First-principles data

Compound; Symmetry; Case; Theory; Atomic volume [Å3/atom]
CuTiBa₂N; P4/mmm; -; vdW-DF-cx; 25.5
AlIn₄P₄As; Imm2; ε_biax = +1.5% in the (010) plane; HSE06; 25.6